At the Stillinger-Weber (force field) level, ordered Hg₀.₅Zn₀.₅Se₀.₂₅S₀.₂₅Te₀.₅ (P3m1) (+3% axial strain in the [0001] direction) shows a mean atomic volume of 28 Å³ per atom.
According to r²SCAN, LaPtIn (P6̄2m) has a mean atomic volume of 24 Å³ per atom.